Computed values

Compound, Symmetry, Case, Theory, Remark, Result
β-Ga2O3 (010) surface without adsorbates, -, "Cl atom (bonded to O of the surface) of reacted Cl2 (split into Cl (on O) and Cl (on Ga)), adsorbate coverage of 0.73 per nm²", r2SCAN ΔSCF on r2SCAN+rVV10 geometries, "not checked against measurements; the surface is metastable, as it has a lower form; other products may be lower", Cl 2p3/2 initial-state shift vs Cl bound to Cl in gaseous Cl2 1.54 eV
the reaction Ru(C2H5)Cp(CO)2* → RuCp(CO)2* + C2H5* on Ru(10-15) precovered with 8.9 CO per nm², -, 1.69 nm² cell, rev-vdW-DF2, "this method missed its lab check on clean surfaces' barriers; the barrier may be far too high, as the path may not begin at the reactant's lowest pose; any barrier to entering the layer is left out", E_TS − E(gas-phase reactant) -1.35 eV
hydroxylated wz-ZnO(0001) with 5.6 bridging OH per nm², -, "reaction O-H* + Sn(tBu)(NMe2)3 → O-Sn(tBu)(NMe2)2* + HNMe2 (first ligand exchange), 1.08 nm² surface cell", rev-vdW-DF2//r2SCAN+rVV10, not checked against measurements; the polar slab has an unscreened field, "energy of the separated products relative to the separated reactants, at the best site found -1.91 eV"
bare Ir(111), -, "band of the symmetric Si-F stretch of F bonded to Si (one mode per cell) at the reacting site before the step F* + SiF3* → SiF4 (earlier: SiF4 dissociates at its bond to F), 1.0 nm² cell", rev-vdW-DF2, -, avg. bond length (stretching bonds) 1.609 Å
HfSiO4, I41/amd, "P on Si's site next to P on Si's site, charge 0", r2SCAN, such values missed their lab check, "initial-state O 1s core-level shift ΔE_B with respect to the perfect crystal for the atom at 1.4 Å from the defect centre 0.52 eV; initial-state O 1s core-level shift ΔE_B with respect to the perfect crystal for the atom at 1.6 Å from the defect centre 0.64 eV; initial-state O 1s core-level shift ΔE_B with respect to the perfect crystal for the atom at 2.1 Å from the defect centre -1.80 eV; initial-state O 1s core-level binding-energy shift relative to the perfect crystal (single atom 2.4 Å from the defect center, lower value of the 2 inequivalent sites at that distance) 0.90 eV; O 1s BE(defective) − BE(pristine), initial state only, single atom, higher-valued of 2 kinds of site at 2.4 Å from the defect centre 1.05 eV; initial-state O 1s core-level binding-energy shift relative to the perfect crystal (single atom 2.7 Å from the defect center, lower value of the 2 inequivalent sites at that distance) 0.47 eV"
Si substituting for Hf at the (110) twin boundary in monoclinic HfO2, -, "q = 0, 1 solute atom per 1.15 nm²", DD-PBE0, not checked against measurements; the cut leaves faces that lie above the crystal's plain ones, "solute-induced change in the work of separation per solute atom in the Rice-Wang model, solute staying where cleavage leaves it (negative = embrittling) -0.77 eV"
Ge_i in amorphous Ta4N, -, "relaxed from the largest voids, site-averaged", r2SCAN, a learned potential made the glass, "net Bader charge on Ge at the saddle point of the lowest-barrier jump -1.15 e; Bader volume of Ge at the saddle point of the lowest-barrier hop 18.8 Å^3; atomic magnetic moment of Ge at the saddle of the minimum-barrier hop 0 μ_B; d_min(Ge–X), X = any atom, at the lowest-energy-barrier saddle point 2.51 Å"
"the aqueous conversion of [Ga(C2H8N2)3]³⁺ (octahedral, singlet, ligand bound by 6 amine N) to [Ga(C2H8N2)2(C2H9N2)(OH)]³⁺ (octahedral, singlet, ligand bound by 5 amine N, protonated at amine N)", -, "balanced by liquid water; ligand, in any protonation state: ethylenediamine", r2SCAN-D4/SMD//B3LYP-D4 with no outer waters, not checked against measurements, change in standard Gibbs free energy at 25 °C 15.6 kJ/mol
zinc-blende GaSb, F-43m, "interstitial Al, charge +1", PBEsol, "from a small supercell, whose images affect the defect strongly", radial distance R of the 4 nearest Ga atoms from Al 2.80 Å; radial distance R of the 6 nearest Sb atoms from Al 3.08 Å
zircon-type ZrSiO4, -, N(i), r2SCAN with HSE06 band edges, a lower state may be missing; a charge may not be stable; an unsure finite-size correction; the carriers may be the host's own; the host's gap may be too narrow, transition level (5+/4+) above E_v 0.29 eV; transition level (5+/4+) below E_c 6.16 eV
C1 N1 Ti2, "I41/amd, tetragonal", "vacancy-assisted lithium migration, ordered compound, not a random alloy, X_Ti–V_Ti pair (X = migrating atom)", RPBE on r2SCAN geometries, not checked against measurements; activation energies built on it missed their lab check, "migration barrier in all three dimensions 3.48 eV; highest saddle-point energy for solute jumps, relative to the most stable solute–vacancy pair 1.66 eV"
amorphous In-Ga-O with In:Ga = 1:5, -, "Ga atom (with a share of the trapped electrons; neighbours O at 1.85, 1.89 and 1.91 Å; nearest metal Ga at 2.39 Å; 1.63 Å from the defect) at an O vacancy holding one H (charge -1; as H on metal; the missing O was bonded to 1 In and 2 Ga; nearest metals Ga at 1.4 Å, Ga at 1.6 Å, In at 2.4 Å, Ga at 2.9 Å and Ga at 3.4 Å)", HSE06 on r2SCAN geometries, "such values missed their lab check; a learned potential made the glass; metals trap two of the electrons, and in HSE06 such forms are almost never as stable as charge +1", gallium-71 quadrupolar coupling C_Q -19.8 MHz; asymmetry parameter η of the electric field gradient tensor 0.86